Simulation summary

r2SCAN+U gives V4MnCoO12 [P1, triclinic] an average electron effective mass of 5.60 m_0.
r2SCAN gives Pd2AgF6 [P4_2/mnm, tetragonal] an average electron effective mass of 1.60 m_0.
r2SCAN+rVV10 predicts that AlBiS3 [Ama2, orthorhombic] has an average electron effective mass of 0.52 m_0.
r2SCAN+rVV10 predicts that Dy2GeI2 [P-3m1, trigonal] has an average electron effective mass of 0.31 m_0.
r2SCAN+rVV10 predicts that Rb2SCl4 [I4/mmm, tetragonal] has an average electron effective mass of 0.94 m_0.
r2SCAN predicts that Ta3SbP6O24 [R3, rhombohedral] has an average electron effective mass of 6.00 m_0.
r2SCAN predicts that PuNp3Na4S8 [R-3m, rhombohedral] has an average electron effective mass of 5.50 m_0.
r2SCAN+rVV10 gives MgInAlTe4 [I-4] an average electron effective mass of 0.47 m_0.
r2SCAN predicts that AgRb3Si4 [Pmmn, orthorhombic] has an average electron effective mass of 0.60 m_0.
r2SCAN+U gives Co3FeP4O16 [Pm, monoclinic] an average electron effective mass of 22.00 m_0.
r2SCAN+U predicts that Mo2PaAcO8 [I-4, tetragonal] has an average electron effective mass of 5.50 m_0.
r2SCAN predicts that Zr3Bi4Ba8O24 [I4/mmm, tetragonal] has an average electron effective mass of 0.56 m_0.
r2SCAN+rVV10 gives C2H2BrN3Zn [P21/c] an average electron effective mass of 3.80 m_0.
r2SCAN+U gives RuMnZnO6 [P4_2nm, tetragonal] an average electron effective mass of 5.90 m_0.
r2SCAN predicts that ordered BaGe0.5Si1.5O5 [P2_1, monoclinic] has an average electron effective mass of 0.52 m_0.
r2SCAN+rVV10 gives NH5SnPO4F [Pnma, orthorhombic] an average electron effective mass of 0.68 m_0.